First-principles data

In0.1875Ga0.8125Sb/In0.0625Al0.875Ga0.0625As0.0625Sb0.9375 on GaSb(001) / HSE06 + spin-orbit coupling / conduction-band edge of In0.0625Al0.875Ga0.0625As0.0625Sb0.9375 above that of In0.1875Ga0.8125Sb 0.537 eV / valence-band edge of In0.1875Ga0.8125Sb above that of In0.0625Al0.875Ga0.0625As0.0625Sb0.9375 0.472 eV / computed bandgap of In0.1875Ga0.8125Sb 0.425 eV / computed bandgap of In0.0625Al0.875Ga0.0625As0.0625Sb0.9375 1.43 eV
junction between GaSb and Al0.6875In0.3125As on AlAs0.55Sb0.45(001) / HSE06 + spin-orbit coupling / conduction-band edge of Al0.6875In0.3125As above that of GaSb -0.103 eV / valence-band edge of GaSb above that of Al0.6875In0.3125As 1.15 eV / computed bandgap of GaSb 0.650 eV / computed bandgap of Al0.6875In0.3125As 1.70 eV
junction between PbTiO3 and KSb0.5Ta0.5O3 on SrTiO3(001) / a dielectric-dependent hybrid + spin-orbit coupling (remark: this method failed a lab check: barrier for electrons) / conduction-band edge of KSb0.5Ta0.5O3 above that of PbTiO3 1.35 eV
junction between CdTe and Zn0.1875Mg0.8125Se0.125Te0.875 on CdTe(001) / HSE06 + spin-orbit coupling / conduction-band edge of Zn0.1875Mg0.8125Se0.125Te0.875 above that of CdTe 0.726 eV / valence-band edge of CdTe above that of Zn0.1875Mg0.8125Se0.125Te0.875 0.462 eV / computed bandgap of CdTe 1.27 eV / computed bandgap of Zn0.1875Mg0.8125Se0.125Te0.875 2.45 eV
junction between GaSb0.125As0.875 and Al0.6875In0.3125P on GaAs(001) / HSE06 + spin-orbit coupling / conduction-band edge of Al0.6875In0.3125P above that of GaSb0.125As0.875 0.0324 eV / valence-band edge of GaSb0.125As0.875 above that of Al0.6875In0.3125P 0.997 eV / computed bandgap of GaSb0.125As0.875 1.06 eV / computed bandgap of Al0.6875In0.3125P 2.09 eV
junction between Al0.125Ga0.875As0.375Sb0.625 and Sn0.125Ge0.875 on ZnS0.375Te0.625(110) / HSE06 + spin-orbit coupling (remark: this method failed a lab check: barrier for electrons) / conduction-band edge of Sn0.125Ge0.875 above that of Al0.125Ga0.875As0.375Sb0.625 -0.602 eV
In0.75Ga0.25As0.75Sb0.25/Al0.5Ga0.5As0.375Sb0.625 on InP(001) / HSE06 + spin-orbit coupling / conduction-band edge of Al0.5Ga0.5As0.375Sb0.625 above that of In0.75Ga0.25As0.75Sb0.25 1.05 eV / valence-band edge of In0.75Ga0.25As0.75Sb0.25 above that of Al0.5Ga0.5As0.375Sb0.625 0.0919 eV / computed bandgap of In0.75Ga0.25As0.75Sb0.25 0.201 eV / computed bandgap of Al0.5Ga0.5As0.375Sb0.625 1.34 eV
junction between Ga0.5625In0.4375As and Al0.375Ga0.625As0.6875Sb0.3125 on GaAs(001) / HSE06 + spin-orbit coupling / conduction-band edge of Al0.375Ga0.625As0.6875Sb0.3125 above that of Ga0.5625In0.4375As 0.671 eV / valence-band edge of Ga0.5625In0.4375As above that of Al0.375Ga0.625As0.6875Sb0.3125 -0.131 eV / computed bandgap of Ga0.5625In0.4375As 0.784 eV / computed bandgap of Al0.375Ga0.625As0.6875Sb0.3125 1.32 eV
GaAs0.6875Sb0.3125/Al0.875Ga0.125As on Al0.75Ga0.25As(001) / HSE06 + spin-orbit coupling / conduction-band edge of Al0.875Ga0.125As above that of GaAs0.6875Sb0.3125 0.0966 eV / valence-band edge of GaAs0.6875Sb0.3125 above that of Al0.875Ga0.125As 0.984 eV / computed bandgap of GaAs0.6875Sb0.3125 0.902 eV / computed bandgap of Al0.875Ga0.125As 1.98 eV
junction between In0.3125Ga0.6875As0.8125Sb0.1875 and Al0.625Ga0.375As0.5625Sb0.4375 on InP(001) / HSE06 + spin-orbit coupling / conduction-band edge of Al0.625Ga0.375As0.5625Sb0.4375 above that of In0.3125Ga0.6875As0.8125Sb0.1875 0.896 eV / valence-band edge of In0.3125Ga0.6875As0.8125Sb0.1875 above that of Al0.625Ga0.375As0.5625Sb0.4375 0.133 eV / computed bandgap of In0.3125Ga0.6875As0.8125Sb0.1875 0.513 eV / computed bandgap of Al0.625Ga0.375As0.5625Sb0.4375 1.54 eV
junction between InAs and In0.6875Al0.0625Ga0.25As on In0.75Al0.25As(001) / HSE06 + spin-orbit coupling / conduction-band edge of In0.6875Al0.0625Ga0.25As above that of InAs 0.128 eV / valence-band edge of InAs above that of In0.6875Al0.0625Ga0.25As 0.0849 eV / computed bandgap of InAs 0.316 eV / computed bandgap of In0.6875Al0.0625Ga0.25As 0.528 eV
junction between GaSb0.625As0.375 and In0.1875Al0.8125As0.9375Sb0.0625 on InP(001) / HSE06 + spin-orbit coupling / conduction-band edge of In0.1875Al0.8125As0.9375Sb0.0625 above that of GaSb0.625As0.375 0.226 eV / valence-band edge of GaSb0.625As0.375 above that of In0.1875Al0.8125As0.9375Sb0.0625 0.783 eV / computed bandgap of GaSb0.625As0.375 0.648 eV / computed bandgap of In0.1875Al0.8125As0.9375Sb0.0625 1.66 eV
In0.625Ga0.375As/In0.1875Al0.8125As0.5625Sb0.4375 on InP(001) / HSE06 + spin-orbit coupling / conduction-band edge of In0.1875Al0.8125As0.5625Sb0.4375 above that of In0.625Ga0.375As 1.03 eV / valence-band edge of In0.625Ga0.375As above that of In0.1875Al0.8125As0.5625Sb0.4375 -0.0164 eV / computed bandgap of In0.625Ga0.375As 0.536 eV / computed bandgap of In0.1875Al0.8125As0.5625Sb0.4375 1.55 eV
junction between In0.4375Ga0.5625As0.1875P0.8125 and In0.5625Al0.25Ga0.1875As0.0625P0.9375 on GaAs(001) / HSE06 + spin-orbit coupling / conduction-band edge of In0.5625Al0.25Ga0.1875As0.0625P0.9375 above that of In0.4375Ga0.5625As0.1875P0.8125 0.154 eV / valence-band edge of In0.4375Ga0.5625As0.1875P0.8125 above that of In0.5625Al0.25Ga0.1875As0.0625P0.9375 0.187 eV / computed bandgap of In0.4375Ga0.5625As0.1875P0.8125 1.74 eV / computed bandgap of In0.5625Al0.25Ga0.1875As0.0625P0.9375 2.08 eV
junction between InSb0.125As0.875 and AlSb0.8125As0.1875 on InAs(001) / HSE06 + spin-orbit coupling / conduction-band edge of AlSb0.8125As0.1875 above that of InSb0.125As0.875 1.27 eV / valence-band edge of InSb0.125As0.875 above that of AlSb0.8125As0.1875 0.0610 eV / computed bandgap of InSb0.125As0.875 0.136 eV / computed bandgap of AlSb0.8125As0.1875 1.47 eV
junction between Si and Ge on Si0.5625Ge0.4375(110) / HSE06 + spin-orbit coupling / conduction-band edge of Ge above that of Si 0.379 eV / valence-band edge of Si above that of Ge -0.854 eV / computed bandgap of Si 0.995 eV / computed bandgap of Ge 0.520 eV; vs measured: the interface of Si with Ge: conduction band offset = 0.24 eV (in size, 298 K, n-Ge on p-Si heterojunction, capacitance-voltage), valence band offset = 0.228 eV (in size, 298 K, n-Ge on p-Si heterojunction, capacitance-voltage)
junction between In0.1875Al0.125Ga0.6875As and GaSb0.375As0.625 on GaAs(001) / HSE06 + spin-orbit coupling / conduction-band edge of GaSb0.375As0.625 above that of In0.1875Al0.125Ga0.6875As 0.164 eV / valence-band edge of In0.1875Al0.125Ga0.6875As above that of GaSb0.375As0.625 -0.535 eV / computed bandgap of In0.1875Al0.125Ga0.6875As 1.23 eV / computed bandgap of GaSb0.375As0.625 0.859 eV
In0.125Ga0.875N/In0.375Ga0.625N on In0.25Ga0.75N(0001) / HSE06 + spin-orbit coupling / conduction-band edge of In0.375Ga0.625N above that of In0.125Ga0.875N -0.505 eV / computed bandgap of In0.125Ga0.875N 2.59 eV / computed bandgap of In0.375Ga0.625N 1.89 eV
junction between ZnSe and Hg0.375Zn0.4375Cd0.1875S on GaAs(001) / HSE06 + spin-orbit coupling / conduction-band edge of Hg0.375Zn0.4375Cd0.1875S above that of ZnSe -0.955 eV / valence-band edge of ZnSe above that of Hg0.375Zn0.4375Cd0.1875S 0.357 eV / computed bandgap of ZnSe 2.32 eV / computed bandgap of Hg0.375Zn0.4375Cd0.1875S 1.72 eV
junction between Ge0.1875Si0.8125 and Ge0.5Si0.5 on Si(110) / HSE06 + spin-orbit coupling / conduction-band edge of Ge0.5Si0.5 above that of Ge0.1875Si0.8125 0.0697 eV / valence-band edge of Ge0.1875Si0.8125 above that of Ge0.5Si0.5 -0.331 eV / computed bandgap of Ge0.1875Si0.8125 0.955 eV / computed bandgap of Ge0.5Si0.5 0.693 eV
junction between β-Ga1.75Al0.25O3 and β-Ga0.75Al1.25O3 on β-AlIn0.25Ga0.75O3(−201) / a dielectric-dependent hybrid + spin-orbit coupling / conduction-band edge of β-Ga0.75Al1.25O3 above that of β-Ga1.75Al0.25O3 0.870 eV / computed bandgap of β-Ga1.75Al0.25O3 5.29 eV / computed bandgap of β-Ga0.75Al1.25O3 6.42 eV
junction between Cd0.3125Hg0.6875Te and Hg0.125Zn0.375Cd0.5Te on CdTe(110) / HSE06 + spin-orbit coupling / conduction-band edge of Hg0.125Zn0.375Cd0.5Te above that of Cd0.3125Hg0.6875Te 0.670 eV / valence-band edge of Cd0.3125Hg0.6875Te above that of Hg0.125Zn0.375Cd0.5Te 0.209 eV / computed bandgap of Cd0.3125Hg0.6875Te 0.107 eV / computed bandgap of Hg0.125Zn0.375Cd0.5Te 0.986 eV
junction between Sn0.125Si0.875 and Si on Si(001) / HSE06 + spin-orbit coupling / conduction-band edge of Si above that of Sn0.125Si0.875 0.0326 eV / valence-band edge of Sn0.125Si0.875 above that of Si 0.490 eV / computed bandgap of Sn0.125Si0.875 0.600 eV / computed bandgap of Si 1.12 eV
junction between In0.3125Ga0.6875As0.75Sb0.25 and In0.25Al0.75As0.5Sb0.5 on InP(001) / HSE06 + spin-orbit coupling / conduction-band edge of In0.25Al0.75As0.5Sb0.5 above that of In0.3125Ga0.6875As0.75Sb0.25 0.813 eV / valence-band edge of In0.3125Ga0.6875As0.75Sb0.25 above that of In0.25Al0.75As0.5Sb0.5 0.137 eV / computed bandgap of In0.3125Ga0.6875As0.75Sb0.25 0.495 eV / computed bandgap of In0.25Al0.75As0.5Sb0.5 1.44 eV
InAs/In0.625Al0.375As0.75Sb0.25 on InAs0.75P0.25(001) / HSE06 + spin-orbit coupling / conduction-band edge of In0.625Al0.375As0.75Sb0.25 above that of InAs 0.544 eV / valence-band edge of InAs above that of In0.625Al0.375As0.75Sb0.25 -0.0748 eV / computed bandgap of InAs 0.308 eV / computed bandgap of In0.625Al0.375As0.75Sb0.25 0.777 eV
Zn0.5625Cd0.4375Se/MgS on Zn0.625Cd0.375Se(001) / HSE06 + spin-orbit coupling / conduction-band edge of MgS above that of Zn0.5625Cd0.4375Se 1.10 eV / valence-band edge of Zn0.5625Cd0.4375Se above that of MgS 1.44 eV / computed bandgap of Zn0.5625Cd0.4375Se 1.80 eV / computed bandgap of MgS 4.33 eV
junction between Bi0.5La0.5ScO3 and NaSb0.5Ta0.5O3 on GdScO3(001) / a dielectric-dependent hybrid + spin-orbit coupling (remark: this method failed a lab check: barrier for electrons) / conduction-band edge of NaSb0.5Ta0.5O3 above that of Bi0.5La0.5ScO3 -0.177 eV
junction between In0.125Ga0.875As0.625Sb0.375 and Al0.5Ga0.5As0.375Sb0.625 on InP(001) / HSE06 + spin-orbit coupling / conduction-band edge of Al0.5Ga0.5As0.375Sb0.625 above that of In0.125Ga0.875As0.625Sb0.375 0.687 eV / valence-band edge of In0.125Ga0.875As0.625Sb0.375 above that of Al0.5Ga0.5As0.375Sb0.625 0.0600 eV / computed bandgap of In0.125Ga0.875As0.625Sb0.375 0.596 eV / computed bandgap of Al0.5Ga0.5As0.375Sb0.625 1.34 eV
Si0.5Ge0.40625Sn0.09375/Si0.6875Ge0.3125 on Si0.75Ge0.25(001) / HSE06 + spin-orbit coupling / conduction-band edge of Si0.6875Ge0.3125 above that of Si0.5Ge0.40625Sn0.09375 -0.0264 eV / valence-band edge of Si0.5Ge0.40625Sn0.09375 above that of Si0.6875Ge0.3125 0.421 eV / computed bandgap of Si0.5Ge0.40625Sn0.09375 0.615 eV / computed bandgap of Si0.6875Ge0.3125 1.01 eV
junction between Ga0.625In0.375As and Ga0.5625In0.4375P on Ga0.625In0.375As(001) / HSE06 + spin-orbit coupling / conduction-band edge of Ga0.5625In0.4375P above that of Ga0.625In0.375As 0.515 eV / valence-band edge of Ga0.625In0.375As above that of Ga0.5625In0.4375P 0.290 eV / computed bandgap of Ga0.625In0.375As 0.743 eV / computed bandgap of Ga0.5625In0.4375P 1.55 eV
junction between Ga0.6875In0.3125As and Ga0.75Al0.25As on In0.125Ga0.875As(001) / HSE06 + spin-orbit coupling / conduction-band edge of Ga0.75Al0.25As above that of Ga0.6875In0.3125As 0.453 eV / valence-band edge of Ga0.6875In0.3125As above that of Ga0.75Al0.25As 0.199 eV / computed bandgap of Ga0.6875In0.3125As 0.848 eV / computed bandgap of Ga0.75Al0.25As 1.50 eV
junction between In0.8125Ga0.1875As0.875Sb0.125 and AlSb on InAs(001) / HSE06 + spin-orbit coupling / conduction-band edge of AlSb above that of In0.8125Ga0.1875As0.875Sb0.125 1.33 eV / valence-band edge of In0.8125Ga0.1875As0.875Sb0.125 above that of AlSb -0.0846 eV / computed bandgap of In0.8125Ga0.1875As0.875Sb0.125 0.177 eV / computed bandgap of AlSb 1.42 eV